Simulation summary

Sr₄Cu₄SOSe₂F₄ in I4mm, tetragonal by DFT (r2SCAN) (remark: doubtful: the cell and its end members may not have kept one structure) → formation energy referenced to the P4mm phases of Sr₂Cu₂SSeF₂ and Sr₂Cu₂OSeF₂ 2.628 meV atom⁻¹
Y₆Ni₆Al₂Ga in Immm, orthorhombic by DFT-PBEsol → atomic volume 18.0 Å³/atom
Ge₁₅Si in Fmm2, orthorhombic, v_Ge⁰ center (site 3 of 5), 32-atom supercell, Ge-rich conditions by DFT (r2SCAN) (remark: doubtful) → energy of formation 2.95 eV
SrCu₂SiS₄(100) in I-42m, tetragonal, 6.1 Å thick film by hybrid DFT (HSE06) → surface energy per unit area 0.34 J m-2